Simulation summary

According to r2SCAN+U+rVV10, monoclinic Y2CoSnO6 (P2_1/m, no. 11) has a volume of 11.9 Å³ per atom. At the DFT-r2SCAN level, rhombohedral ZnInHfN3 (R3m, no. 160) shows an energy of formation of -0.76 eV per atom. At the r2SCAN+rVV10 level, marcasite LiO2 shows an energy of formation of -1.04 eV per atom. According to DFT-r2SCAN, orthorhombic ThRe3O3 (Cmme, no. 67) has an energy of formation of -1.92 eV per atom.